DFT results

Formula & Symmetry & Method & Remark & net spin moment [Bohr magnetons per atom] \\
\hline
Al2HfO5 & Cmcm & GGA-PBE & - & 0.00 \\
ZrIrPtH$_7$ & #12 & r²SCAN & - & 0.00 \\
lithium cobalt oxide & #122 & r²SCAN & - & 0.00 \\
Eu$_5$Nb$_4$VO$_{20}$ & #88 & r²SCAN & the magnetic order is undecided & 1.00 \\
Ca$_2$Tb$_3$Si$_3$ & #193 & GGA-PBEsol & 4f moments left out & 0.03 \\
La2LuCl9 & P321 & HSE & - & 0.00 \\
Lu$_3$O$_3$ClF$_2$ & #164 & GGA-PBE & - & 0.00 \\
Na$_2$NiS$_2$ & #36 & r²SCAN+rVV10 & - & 0.00 \\